| Formula | Space group | System | Method | Remark | Result |
|---|---|---|---|---|---|
| VSi2 | P6222 | 0.2 at.% excess Si | PBEsol + dilute-defect thermodynamics | the same calculation in r2SCAN missed its lab check on diffusion in compounds; a lower path may exist | in-plane (⟂ c) effective diffusion activation energy at 300 °C, V vacancy mechanism, including formation and migration terms 4.88 eV; apparent basal-plane diffusion activation energy at 300 °C, Si antisite–vacancy complex mechanism, formation plus migration 4.54 eV; effective activation energy for V interstitial-mediated diffusion in the basal plane at 300 °C (formation + migration) 8.97 eV |
| MgCp2 adsorbed on bare Rh(111) | - | coverage 1.01 per nm², intact | r²SCAN+rVV10 | partly dissociated, with a bond stretched by over 18%; at best metastable, as a reacted form is lower in r2SCAN+rVV10 | surface distortion energy 0.37 eV; energy cost of distorting the adsorbate from its free geometry to its adsorbed geometry 3.16 eV; interaction energy between the deformed adsorbate and the deformed surface -6.15 eV; nonlocal dispersion component of E_ads -1.03 eV |
| interstitial C atom at the (211) twin interface of WSi2 (C11b) | - | one solute atom per 0.85 nm² | r2SCAN | not checked against measurements | effect of solute on work of separation, per solute atom, Rice-Wang (positive = cohesion-enhancing, negative = embrittling), without solute rearrangement to other surface sites -0.70 eV; segregation-induced change in ideal work of fracture per unit area, solute staying at its as-cleaved site -0.13 J m-2; segregation energy to the free surface from an interstitial site in bulk WSi2, solute left where cleavage leaves it (negative if bound) -3.59 eV |
| Al on Zn's site with added H near the interface of amorphous Al2O3 on amorphous InGaZn4O7 | - | 6.7 Å into the amorphous InGaZn4O7 from interface 1 | r2SCAN | one site in one model; not checked against measurements | binding energy (positive if bound) relative to interstitial H 6.9 Å into the amorphous InGaZn4O7, Fermi level at the VBM of amorphous InGaZn4O7 -0.29 eV; H binding energy relative to interstitial H 6.9 Å into a-InGaZn4O7, positive if bound, EF at midgap of a-InGaZn4O7 -0.29 eV; hydrogen binding energy with respect to interstitial H 6.9 Å into amorphous InGaZn4O7 (positive = bound), Fermi level at the conduction-band minimum of amorphous InGaZn4O7 -0.29 eV |
| a-InGaZnO4 (cooling rate 270 K/ps) | - | mean spectrum of 8 random O atoms, defect-free, quenched sample 4, 1 eV broadening, energy scale calibrated to ZnO's measured peak | r²SCAN with a full core hole | such values missed their lab check; a learned potential made the glass | X-ray absorption onset E_onset at the O K edge (0.25 Mb criterion) 531.80 eV; O K-edge XAS centroid (528–548 eV) 538.45 eV; position of the 1st of 2 absorption peaks at the O K edge 534.0 eV; energy of the 2nd of 2 maxima in the oxygen K-edge X-ray absorption spectrum 538.7 eV |
| TaN | Fm-3m | randomly placed O atoms on N sites, 5.8 per 100 lattice sites, or 12% of the N sites | LDA on PBEsol geometries | the perfect host distorts too; many defects may have changed form on relaxing; a cell changed shape, which a film might not allow; not fully relaxed | density of states at the Fermi level 0.31 states/(eV atom) |
| gaseous Cu(acac)(N2)⁺ | - | doublet, cation of: (acetylacetonato)(dinitrogen)copper | ωB97X-D3(BJ) | - | Cu partial atomic charge (Hirshfeld) 0.48 e; Hirshfeld charge on the acac ligand 0.41 e; Hirshfeld charge on the dinitrogen ligand 0.11 e; unpaired spin population on copper from Hirshfeld analysis 0.02; Hirshfeld spin population on the acetylacetonato ligand 0.98; Hirshfeld spin population on the dinitrogen ligand 0.00 |
| the aqueous cleavage of the Zr-O bond of Zr(OH)3-OZr(OH)3 (a cluster model of ZrO2) by water | - | 3 further explicit waters, in pure water, hydrolysis | ωB97M-V/SMD//B3LYP-D4 | this method missed its lab check; includes the metal's uptake of water; the metal may hold too few waters; forms with a further bridge, which can be much lower, were left out | electronic energy ΔE of the prereaction complex referenced to the free reactants -128.3 kJ mol⁻¹; transition-state electronic energy for Zr–O bond cleavage relative to separated reactants -79.3 kJ mol⁻¹; Eel(product complex) − Eel(separated reactants) -79.7 kJ mol⁻¹ |